amorphous SiO2 with 4.1 OH/nm², band of the Hf-N stretch of N bonded to two C and Hf (mixed with the rock of CH3 bonded to C; skeletal bend at N bonded to two C and Hf; the higher in wavenumber of 2 such; one mode per cell) at the reacting site before the step O-H* + O-Hf(NEtMe)3* → (O)2Hf(NEtMe)2* + HNEtMe (earlier: Hf(NEtMe)4 binds at O-H and loses NEtMe as HNEtMe), 1.5 nm² per periodic cell | r2SCAN+rVV10 (remark: not checked against measurements; one small patch, and a learned potential made the glass) | infrared intensity (per cell, field normal to the surface): 14 km/mol
otherwise Cl-covered Si(001)-2×1, band of the Si-H stretch of SiH bonded to three Si (one mode per cell) at the reacting site after the step H2Se(g) → SeH* + H* (at the two atoms of one dimer (bare Si and bare Si)), 2.4 nm² cell | GGA-PBEsol (remark: not checked against measurements; the product may have lower forms; rough, from few k-points) | infrared intensity (per cell, summed over both in-plane directions): 8.4 km/mol